cubic SnSc$_{3}$ (Pm$\bar{3}$m) by r2SCAN → incompressibility 67 GPa